[r2SCAN meta-GGA] BaS₄Ti(001) surface (space group C2/c, No. 15), 11.1 Å film: E_surf = 0.29 J/m²
[HSE06 hybrid DFT] AlGe₂InSr(112̄0) surface (space group P3m1, No. 156), 4.4 Å film (remark: doubtful: it includes the strain energy of another functional's geometry): E_surf = 0.68 J/m²
[HSE06 hybrid DFT] Ta₆Zn₇(101̄1) surface (space group R3̄m, No. 166), 12.8 Å film (remark: doubtful: it includes the strain energy of another functional's geometry): E_surf = 2.57 J/m²
[HSE06 hybrid DFT] D024 Pt₃Zr(0001) surface, 16.2 Å film (remark: doubtful: it includes the strain energy of another functional's geometry): E_surf = 2.05 J/m²
[r2SCAN meta-GGA] CoMnRuSi(110) surface (space group F4̄3m, No. 216), 8.1 Å film (remark: doubtful: it includes the strain energy of another functional's geometry): E_surf = 2.29 J/m²
[DFT (PBEsol)] KAg2 (space group P63/mmc), (10-10) surface, 14.9 Å film: E_surf = 0.36 J/m²
[HSE12s] CuMg₄Zn(100) surface (space group I422, No. 97), 16.4 Å film (remark: doubtful: it includes the strain energy of another functional's geometry): E_surf = 0.95 J/m²
[MACE-MPA-0 (machine-learned potential)] Ag₃Au₄La₂(001) surface (space group Fmmm, No. 69), 7.2 Å film: E_surf = 0.70 J/m²